Calculated properties

Task: estimate the HISS result for the vacancy–N complex (V_O–N_O) in monoclinic HfO2 (space group P21/c, no. 14) (on O bonded to 4 Hf at 2.20 Å on average and O bonded to 4 Hf at 2.20 Å on average, magnetization 1 μB per cell at charge 0 and 0 μB per cell at charge -1, not the lowest-energy form at charge 0) (remark: the host also self-traps holes; such values missed their lab check).
Answer: full width at half maximum of the emission band at 0 K for hole capture at charge -1 0.50 eV

Q: What does r2SCAN ΔSCF on r2SCAN+rVV10 geometries give for a Cl atom (bonded to Si; one of 6 alike) of intact adsorbed Si2Cl6 on NH2/H-terminated Si(100)-(2×1) (one of each per dimer, all NH2 on the same side of the dimer row) (adsorption density 0.85 nm⁻²) (remark: not checked against measurements)?
A: The Cl 2p3/2 XPS chemical shift referenced to the Cl atom bonded to Si in the free Si2Cl6 molecule is -2.95 eV, the Cl 2p3/2 binding-energy shift excluding final-state relaxation, relative to Cl bound to Si in gaseous Si2Cl6 is -1.52 eV and the final-state effect on the Cl 2p3/2 core-electron binding energy shift from Cl bonded to Si in gaseous Si2Cl6 is -1.43 eV.

Q: What does r2SCAN ΔSCF on r2SCAN+rVV10 geometries give for an N atom (in a molecule with no bond to the surface; bonded to H and 2 C; accepting an H bond from O) of intact adsorbed HNEtMe on non-crystalline SiO2 carrying 4.1 OH per nm² of surface (adsorption density 0.69 nm⁻²) (remark: its lab check passed, but had no case like this; one small patch, and a learned potential made the glass; the surface is metastable, as it has a lower form; at best metastable, as a reacted form is lower)?
A: The N 1s binding energy (referenced to the vacuum level of the adsorbate-free surface, calibrated to one measured line) is 405.30 eV.

Task: estimate the RPBE//rev-vdW-DF2 result for the surface reaction CH2CHCHCO_ads → CH2CCHCO_ads + H_ads on RuAl(110), Al/Ru termination.
Answer: activation energy from the adsorbed reactant 0.54 eV and ETS − E(gas-phase reactant) -0.79 eV